Ca3In11 [Immm] / DFT (r2SCAN) / modulus of rigidity (G): 9.2 GPa / tensile modulus: 25.8 GPa / lateral contraction ratio ν: 0.40 / mass per unit volume: 6.06 g/cm3 / bulk modulus under hydrostatic loading: 42.3 GPa / AU: 0.69
CaPdZn4 [F-43m] / DFT (r2SCAN) / abs. cross section per particle volume (small sphere in water, 400–700 nm): 14 μm²/μm³ / abs. cross section per particle volume (small sphere in water, 700–1350 nm): 1.7 μm²/μm³
Cs2 Nb1 S2 Se1 [C2/m, #12] / r2SCAN + SOC / hole-band spin splitting: 0.00 meV / VB spin-splitting coefficient α: 0.00 eV Å / spin splitting ΔCB: 0.00 meV / spin-splitting parameter α of the conduction band: 0.00 eV Å
Ag6 Br8 Mg1 [Fm-3m, #225] / r2SCAN+rVV10 / 4d-projected electron count per Ag site in the occupied bands: 9.9 / occupied Ag 4d band center relative to the valence band maximum: -2.66 eV / 4p-projected electron count per Br site in the occupied bands: 5.6 / occupied Br 4p band center relative to the valence band maximum: -3.18 eV
In5 Mg8 Sn1 [I-4, #82] / DFT (r2SCAN) / electric field gradient (EFG) Vzz at tin nuclei: 19.4 ×10²¹ V/m² / quadrupole asymmetry parameter for tin: 0.00
Ca3 Mg1 Se8 Y3 [R-3m, #166] / r2SCAN+rVV10 / electric field gradient (EFG) Vzz at calcium nuclei: 0.66 ×10²¹ V/m² / quadrupole asymmetry parameter for calcium: 0.72 / size of the Ca NMR quadrupolar coupling CQ: 0.649 MHz / highest-frequency Ca NQR line: 0.131 MHz / electric field gradient (EFG) Vzz at yttrium nuclei: 2.45 ×10²¹ V/m² / quadrupole asymmetry parameter for yttrium: 0.43
As1 S2 Sn6 Te3 [C2/m, #12] / r2SCAN+rVV10 / abs. cross section per particle volume (small sphere in water, 400–700 nm): 8.7 μm²/μm³ / abs. cross section per particle volume (small sphere in water, 700–1350 nm): 1.8 μm²/μm³
Ni1 Se3 Sr1 U1 [Cmcm, #63] / DFT (r2SCAN) / average volume per atom: 24.2 A^3/atom
half-Heusler HfPtGe [F-43m, #216] / DFT (r2SCAN) / bulk modulus B: 164 GPa
BaMgIn [P4/nmm] / DFT (r2SCAN) / size of the Mg NMR quadrupolar coupling CQ: 0.454 MHz / highest-frequency Mg NQR line: 0.136 MHz / electric field gradient (EFG) Vzz at indium nuclei: 2.98 ×10²¹ V/m² / quadrupole asymmetry parameter for indium: 0.00 / size of the In NMR quadrupolar coupling CQ: 55.7 MHz / highest-frequency In NQR line: 9.29 MHz
SnWO4 [Pnna] / hybrid DFT (HSE06) / calculated energy band gap: 2.11 eV; vs lab value: band gap 1.7 eV (α (orthorhombic), indirect, approximate)
BaAgAu2Ga2 [P-3m1] / DFT (r2SCAN) / unscreened Drude plasma energy: 5.16 eV / minimum Drude plasma frequency over polarization directions: 1.15 eV / lowest plasmon energy ħω_pl: 9.85 eV / negative of the ratio of the real to the imaginary part of the permittivity at 633 nm: 0.15 / total solar absorptance of an opaque surface: 38 % / visible transmittance T_vis at a film thickness of 10 nm: 28 %